1. CH3Br* on γ-TiAl(110) with Al termination: detailed balance with unit sticking on optB88-vdW//rev-vdW-DF2 (remark: the same calculation in rev-vdW-DF2 missed its lab check on binding energies) log10 of the rate constant for desorption in s⁻¹ at 200 °C 10.8, log10 of the rate constant for desorption in s⁻¹ at 300 °C 11.3, log10 of the rate constant for desorption in s⁻¹ at 400 °C 11.7
2. AlN(0001), with three F for every four top Al atoms, surface Al atom (bonded to 3 N, and to Cl of the adsorbate; 1.7 Å below the adsorbate-free surface's top heavy atom) beside reacted AlMe2Cl (split into C2H6Al (on Al and F) and Cl (on Al)), coverage 1.00 per nm²: HSE06 ΔSCF on r2SCAN+rVV10 geometries (remark: its lab check passed, but had no case like this; the slab has an unscreened polarization field; the slab's own field lowers the top's lines by roughly 0.55 eV against the substrate's; its calibration, in a metal, may not carry over; other products may be lower) Al 2p3/2 XPS binding energy referred to the vacuum level of the surface before adsorption and calibrated to a single measured peak 79.93 eV
3. adsorbate-free Co(0001), C atom (in CH3; bonded to 3 H, and to 3 Co of the surface) of the adsorbed product of the step SiMe3* → SiMe2* + Me* (earlier: SiMe3(NMe2) dissociates at its bond to NMe2), coverage 1.19 per nm²: r2SCAN on r2SCAN+rVV10 geometries (remark: the product may have lower forms) ground-state Bader charge of C -0.53 e, Bader charge of C with the core hole (hole charge included) -1.23 e, Bader electrons gained by the adsorbate upon core-hole creation (overestimates the charge transfer) 0.70
4. HCl adsorbed on bare zinc-blende ZnS(110), coverage 0.82 per nm², intact: r2SCAN+rVV10 surface deformation energy 0.16 eV, adsorbate deformation energy 0.07 eV, E_int between the deformed adsorbate and surface -0.82 eV, ΔE_c,nl on adsorption (nonlocal dispersion term) -0.14 eV, change in zero-point energy upon adsorption 0.04 eV, highest harmonic ν̃ of the adsorbate 2024 cm-1
5. gas-phase dissociation Al2Me6 → AlMe3 + AlMe3: ωB97M-V//ωB97X-D3(BJ) (remark: not checked against measurements) D_0 0.85 eV
6. dissociation of adsorbed CHCHCHCHC into adsorbed CCHCHCHC and H on Ru(10-11): r2SCAN+rVV10//rev-vdW-DF2 (remark: the same calculation in rev-vdW-DF2 missed its lab check) barrier height from the adsorbed reactant to the transition state 0.41 eV
7. α-cristobalite SiO2(101) surface with 4.9 single silanol groups per nm², band of the Si-O stretch of O bonded to Hf and Si (mixed with the Hf-O stretch of O bonded to Hf and Si; one mode per cell) at the reacting site before the step O-HfCl3* + NH3 → O-HfCl2(NH2)* + HCl (earlier: HfCl4 binds at O-H and loses Cl as HCl), 1.6 nm² cell: rev-vdW-DF2 average bond length for the stretching mode 1.631 Å
8. the reaction Cu(hfac)2(g) + 3 Al(CH3)3(g) → CuAl(s) + 2 Al(hfac)(CH3)2(g) + 5 CH3(g), hfac: hexafluoroacetylacetonate: rev-vdW-DF2 (remark: this method missed its lab check, putting depositions too far uphill) electronic contribution to the reaction energy 3.60 eV, reaction free energy at 200 °C with each gas at 1 bar 1.44 eV, reaction free energy at 300 °C with each gas at 1 bar 1.06 eV, reaction free energy at 400 °C with each gas at 1 bar 0.69 eV